1. monoclinic Cd₂Mg₂SeTe₃ (Pm): BLYP+D3 harmonic mean of the directional hole effective masses 0.379 mₑ
2. monoclinic Ag₂CsRbSSe (Pm): r2SCAN (remark: doubtful: two programs disagree under PBEsol) harmonic mean of the directional hole effective masses 1.371 mₑ
3. tetragonal BeCd₄SSe₄ (I4̄): r2SCAN harmonic mean of the directional hole effective masses 0.311 mₑ, modulus of rigidity (Hill average) 20.54 GPa, modulus of elasticity (Hill average) 55.16 GPa, stiffness matrix element C11 79.85 GPa, stiffness matrix element C12 43.67 GPa, stiffness matrix element C13 50.34 GPa
4. orthorhombic AlGa₂In₂P₃S₃ (Pmm2): PBEsol harmonic mean of the directional hole effective masses 0.843 mₑ, modulus of rigidity (Hill average) 23.68 GPa, modulus of elasticity (Hill average) 60.86 GPa, largest normal-mode wavenumber at the simulation cell's Brillouin-zone center 439.3 cm⁻¹, ΔE_mix vs. Pmm2 In₂Ga₃P₃S₃ and Pmm2 In₂Al₃P₃S₃ 10.65 meV per atom, Poisson's ratio (Voigt–Reuss–Hill average) 0.285
5. tetragonal AsBSi₂ (I4̄2d): r2SCAN (remark: doubtful: the gap is so narrow that the bands may be inverted) harmonic mean of the directional hole effective masses 0.254 mₑ
6. triclinic CdH₃I₃S (P1), 2D form, 2 layers: rVV10 harmonic mean of the directional hole effective masses 1.264 mₑ
7. Al3Ga3N2P3As (Cm): r2SCAN harmonic mean of the directional hole effective masses 0.314 mₑ, ΔE_mix vs. Cm Ga₆N₂P₃As and Cm Al₆N₂P₃As 8.710 meV per atom
8. rhombohedral Au₃SSe₃Ta (R3m): PBEsol harmonic mean of the directional hole effective masses 0.420 mₑ, modulus of rigidity (Hill average) 18.71 GPa, modulus of elasticity (Hill average) 48.03 GPa, largest normal-mode wavenumber at the simulation cell's Brillouin-zone center 361.6 cm⁻¹, ΔE_mix vs. P4̄3m Au₃TaSe₄ and P4̄3m Au₃TaS₄ -3.674 meV per atom, Poisson's ratio (Voigt–Reuss–Hill average) 0.284
9. monoclinic Ga₂SSeTe (Cm): r2SCAN+D3(BJ)-ATM+SOC harmonic mean of the directional hole effective masses 0.703 mₑ
10. monoclinic Br₄I₂PbTh (Cc): r2SCAN+rVV10 harmonic mean of the directional hole effective masses 0.698 mₑ, ΔE_mix vs. P3̄1c ThPbI₆ and P3̄1c ThPbBr₆ 3.366 meV per atom
11. NaLiAg4Cl6 (Cmmm): MS-PBEl harmonic mean of the directional hole effective masses 0.855 mₑ
12. orthorhombic ClI₂InPb (Cmcm), 2D form, 1 layer: rVV10 harmonic mean of the directional hole effective masses 0.594 mₑ